DFT results

KAsTeO6 in P312 was studied in r2SCAN, where its computed smallest direct band-gap energy E_g,dir equals 3.96 eV.
Ba3Sc2O6 in I4/mmm was studied in HSE06, where its computed smallest direct band-gap energy E_g,dir equals 3.43 eV, its density equals 5.41 g cm⁻³ and its energy above the lowest-energy combination of other phases equals -12 meV atom⁻¹.
Within HSE06, Cu2HgSnSe2S2 in C2 is found to have a computed smallest direct band-gap energy E_g,dir of 0.51 eV.
α-Rh2O3 was studied in PBE0, where its computed smallest direct band-gap energy E_g,dir equals 3.51 eV, its density equals 8.09 g cm⁻³ and its energy above the lowest-energy combination of other phases equals -170 meV atom⁻¹. Experimentally, it has a density of 8.09 g/cm³ (corundum type). Experimentally, Rh2O3 (III, Pbca) has a band gap of 1.2 eV.